First-principles data

## BaInSb (P3m1)
DFT (LDA) results
E_f: -0.72 eV/atom

## Mg6Ga2N (Fm-3m)
DFT-HSE06 results
E_f: -0.25 eV/atom

## CaTi2S5 (C2)
DFT-r2SCAN results
E_f: -1.58 eV/atom

## NaBrF2 (P63/mmc)
BLYP results
E_f: -1.89 eV/atom

## HfTiNbZn (P4mm)
mBEEF results
E_f: -0.10 eV/atom

## Sr2Sc2InGa (Imma)
DFT-r2SCAN results
E_f: -0.46 eV/atom

## Mg2CdZnS4 (P-42m)
r2SCAN+D3(BJ)-ATM results
E_f: -1.31 eV/atom

## Zr2CSi (Pmc2_1)
r2SCAN+D3(BJ) results
E_f: -0.56 eV/atom

## GeSi7C8 (R3m)
PET-OMat-S+D3(BJ) (machine-learned potential) results
E_f: -0.22 eV/atom

## PbAtI (Cm)
r2SCAN+rVV10 results
E_f: -0.92 eV/atom

## MnP-type ZrTe (Pnma)
DFT-HSE06 results
E_f: -1.05 eV/atom

## CaTl2SnSe4 (I-42m)
r2SCAN+rVV10 results
E_f: -0.90 eV/atom

## ScZrGe4 (F-43m)
r2SCAN+SOC results
E_f: -0.02 eV/atom

## Cs2PbS2O8 (R-3m)
MACE-MPA-0 (machine-learned potential) results
E_f: -1.83 eV/atom

## CaMgBiCl (R-3m)
LAK results
remark: doubtful: it includes the strain energy of another functional's geometry
E_f: -1.30 eV/atom

## Hf2W2N3 (Imm2)
OFR2 results
remark: doubtful: it includes the strain energy of another functional's geometry
E_f: -0.98 eV/atom

## Ba2H3I (P-3m1)
DFT-PBEsol results
E_f: -0.99 eV/atom

## Ge3Si2 (I41/amd)
DFT-r2SCAN results
E_f: 0.01 eV/atom

## YScAg2Ge2 (P3m1)
SCAN results
remark: doubtful: it includes the strain energy of another functional's geometry
E_f: -0.68 eV/atom

## Cs2TeBr3Cl3 (Cm)
MACE-MPA-0 (machine-learned potential) results
E_f: -1.37 eV/atom

## K2TlAsBr6 (R3)
DFT (LDA) results
E_f: -1.36 eV/atom

## Ta3Ti2CN4 (P-6m2)
DFT-PBEsol results
E_f: -1.17 eV/atom

## La2IrCuC (P4/mmm)
DFT-r2SCAN results
E_f: -0.44 eV/atom

## Ni2B (C2/m)
AM05 results
remark: doubtful: it includes the strain energy of another functional's geometry
E_f: -0.35 eV/atom
experimental value: Ni2B (tetragonal, I4/mcm): formation enthalpy -0.22 eV/atom (298 K)